Computed values

According to RPBE//r2SCAN+rVV10, the etch step *Zn + *SH + HCl(g) + H2O(g) → *Zn-Cl + H2O(g) + H2S(g) (HCl turning SH into H2S, with H2O as the proton's relay) on (110) surface of zinc-blende ZnS with a H2S coverage of one per top Zn, one third of it dissociated into SH and H (lateral cell area of 1.22 nm²) (remark: not checked against measurements; includes a rearrangement after desorption; the reference surface relaxed to a lower form) has a ΔE_des for both gaseous products of -0.78 eV.
At the HSE06-D3(BJ)//r2SCAN+rVV10 level, the etch step *Al + *OH + HF(g) + H2O(g) → *Al-F + H2O(g) + H2O(g) (HF turning OH into H2O, with H2O as the proton's relay) on hydroxylated α-Al2O3(0001), with 15.3 bridging OH per nm² (1.37 nm² cell) (remark: not checked against measurements; a better way to the gas may need less; a surface atom is also pulled from its site) shows a ΔE_des for both gaseous products of 1.84 eV.